{"formula": "rhombohedral Li2HfMoO6", "sg": "R3, No. 146", "case": "[0001] axis strained uniaxially by -0.5%", "xc": "PBEsol", "volume [Å³/atom]": 10.5}
{"formula": "In2GaP3", "sg": "I-4m2", "case": "-2% biaxial strain in the (110) plane", "xc": "HSE06@PBE", "calculated lowest direct band-gap energy E_dir [eV]": 1.627}
{"formula": "Ga5As2Sb3", "sg": "R3m", "case": "+3% uniaxial strain along [0001]", "xc": "PBE", "avg. transverse strain εT [%]": -0.495}
{"formula": "monoclinic Cu2H2OS", "sg": "Pm, No. 6", "case": "[010] axis strained uniaxially by -2.4%", "xc": "r2SCAN+rVV10", "calculated band gap [eV]": 0.23}
{"formula": "trigonal PbSi2Ge3", "sg": "P3m1, No. 156", "xc": "PET-OMat-S (machine-learned potential)", "volume [Å³/atom]": 25.3}
{"formula": "rhombohedral ordered Ga0.6Al0.4Sb", "sg": "R3m, No. 160", "case": "uniaxial [1-100] strain of +3%, laterally clamped", "xc": "LDA", "strain-induced change in total energy [meV/atom]": 8.054, "stress along the uniaxial loading direction (positive for tension) [GPa]": 2.987}
{"formula": "Mn5FeSn2", "sg": "Amm2", "xc": "PBE", "density of states N(E) averaged over approximately EF ± 0.2 eV [states/eV per atom]": 0.771, "spin polarisation of the electronic states near the Fermi level [%]": 12.12, "largest atomic spin magnetic moment [μ_B]": 1.646}
{"formula": "WS2 (tungsten disulfide)", "case": "ultrathin sheet, +0.5% uniaxial strain along the shortest lattice vector", "xc": "GFN1-xTB (tight binding)", "strain-induced change in total energy [meV/atom]": 0.255, "uniaxial stress as force per unit width (positive for tension) [N/m]": 0.547}
{"formula": "tetragonal Cd6S3Se2Te", "sg": "P4/mmm, No. 123", "xc": "PBE", "remark": "doubtful", "density of states N(E) averaged over approximately EF ± 0.4 eV [states/eV per atom]": 0.158}
{"formula": "tetragonal Ba2SbI", "sg": "P4/mmm, No. 123", "case": "biaxial ε∥ = +1.6%, (001) plane", "xc": "r2SCAN", "calculated band gap [eV]": 0.00}
{"formula": "trigonal ordered ZnS0.5Se0.5", "sg": "P3m1, No. 156", "case": "biaxial ε∥ = +1.5%, (0001) plane", "xc": "HSE06@PBE", "calculated lowest direct band-gap energy E_dir [eV]": 2.532}
{"formula": "monoclinic MgZn2O3", "sg": "Cm, No. 8", "case": "biaxial ε∥ = +2%, (010) plane", "xc": "PBE", "a-axis lattice constant [Å]": 12.18, "cell length b [Å]": 3.236, "length of lattice vector c [Å]": 7.900, "mass density [g/cc]": 4.469, "mean nearest-neighbour distance [Å]": 2.007, "shortest bond length from O to its first coordination sphere [Å]": 1.989}